Simulation summary

PBEsol predicts that neutral interstitial oxygen (O_{i}) in ordered La7In0.5Al0.5 (#123) (32-atom cell) has a DOS within ~0.4 eV of E_F of 1.300 states/eV per atom.
PBEsol gives a copper substitutional on titanium (CuTi) in TiS (#187) (1 in 18) a DOS within ~0.4 eV of E_F of 0.427 states/eV per atom.
optPBE-vdW predicts that Al16Pt7Ti6 (#225) has a DOS within ~0.4 eV of E_F of 0.354 states/eV per atom.
OFR2 gives a neutral Mo-on-Te antisite (site 2 of 4) in TaMo3S4Te4 (Pm) (24-atom cell) a DOS within ~0.4 eV of E_F of 0.182 states/eV per atom.
BEEF-vdW gives Ga2CoIr (#225) a DOS within ~0.4 eV of E_F of 0.486 states/eV per atom, a spin polarization near the Fermi level of 17.55 % and a largest local spin magnetic moment μ_spin of 0.310 Bohr magnetons.
GAM gives Cd substituting for In (9-fold site) in AgIn5 (I4/mcm) (1 in 20) a DOS within ~0.4 eV of E_F of 0.346 states/eV per atom.
HSE06 predicts that a neutral copper vacancy (VCu) in Al9Cu2Ir (#123) (48-atom cell) has a DOS within ~0.4 eV of E_F of 0.274 states/eV per atom.
r2SCAN+rVV10 gives a neutral Ni vacancy in Fe6NiGaN2 (Fm-3m) (40-atom cell) a DOS within ~0.4 eV of E_F of 0.727 states/eV per atom, a spin polarization near the Fermi level of -68.93 %, a total magnetic moment per cell of 61.26 Bohr magnetons and a largest local spin magnetic moment μ_spin of 2.502 Bohr magnetons.
HISS gives a neutral antimony vacancy (VSb) in Ga2Ni5Sb (#139) (32-atom cell) a DOS within ~0.4 eV of E_F of 0.344 states/eV per atom.
LDA predicts that BiAg2BaAs (#129) has a DOS within ~0.4 eV of E_F of 0.278 states/eV per atom.
r2SCAN+SOC gives an antimony substitutional on silicon (SbSi) (4-fold site) in AlNi4Ca2Si3 (#21) (1 in 9) a DOS within ~0.4 eV of E_F of 0.575 states/eV per atom.
HSE06 predicts that a thallium substitutional on tin (TlSn) in Sn2La5O12 (#12) (1 in 4) has a DOS within ~0.4 eV of E_F of 0.721 states/eV per atom.